| Formula | Symmetry | Method | Heat of formation [eV per atom] | measured |
|---|---|---|---|---|
| LiAgMgCl4 | Imma | r2SCAN | -1.69 | - |
| LiTlPuSe₃ | Cmcm | r2SCAN+rVV10 | -1.26 | - |
| Sr₁₇Ta₁₀S₄₂ | P1 | r2SCAN+rVV10 | -1.80 | - |
| TlNi₂IrO₆ | R3 | r2SCAN+U | -0.98 | - |
| Sr₂Re₆S₁₁ | R-3c | r2SCAN | -1.02 | - |
| SbAt₃Cl₈ | P-1 | r2SCAN+rVV10 | -0.64 | - |
| AuVS₂ | P6₃/mmc | r2SCAN | -0.83 | - |
| Sr₄Zn₂AlSi₅ | P-6m2 | r2SCAN | -0.46 | - |
| AgCuScF₆ | C2/c | r2SCAN+U | -2.73 | - |
| GdNiGe₃ | Cmmm | r2SCAN | -0.60 | - |
| CsAgPtBr6 | P312 | r2SCAN+rVV10 | -0.72 | - |
| HfTi₄Zn | P4/mmm | r2SCAN | -0.03 | - |
| Pd₃Au₂Sn₂ | R-3m | r2SCAN | -0.31 | - |
| Ti₃TaMo₈ | Immm | r2SCAN | -0.16 | - |
| Y₅ZrIr₆ | Cmmm | r2SCAN | -0.87 | - |
| Ti₂NbIn₂ | C2/m | r2SCAN | -0.14 | - |
| Ti₄MnBe₃ | P4/mmm | r2SCAN | -0.16 | - |
| MgAu₆Zn₂ | P-3m1 | r2SCAN | -0.23 | - |
| YPd₁₂In₃ | P4/mmm | r2SCAN | -0.57 | - |
| C22H12Cl2N2O | P-1 | r2SCAN+rVV10 | 0.00 | - |
| RbUS₃ | Pm-3m | r2SCAN+rVV10 | -1.64 | - |
| BaZnInSn₂ | I-4m2 | r2SCAN | -0.40 | - |
| AuGaSn₃ | C2/c | r2SCAN | 0.03 | - |
| OsBrCl6 | C2/c | r2SCAN+rVV10 | -0.50 | - |
| Y₂InNpO₈ | Cmmm | r2SCAN | -2.96 | - |
| BaMg3Zn2 | C2/m | r2SCAN | -0.14 | - |
| BaSrSb | F-43m | r2SCAN+rVV10 | -1.02 | - |
| Sc5Pd4Al | P4/mmm | r2SCAN | -0.82 | - |
| NaTlLaCl₅ | C2/c | r2SCAN+rVV10 | -2.16 | - |
| ordered Ta₁.₅Nb₁.₅Ir | Pmm2 | r2SCAN | -0.52 | - |
| Tl₂Ni₂O₅ | P4/mmm | r2SCAN+U | -0.78 | - |
| Sn(SO4)2 | C2/m | r2SCAN+rVV10 | -1.40 | Sn(SO4)2 (phase not stated): formation enthalpy -389.4 kcal/mol (298 K) |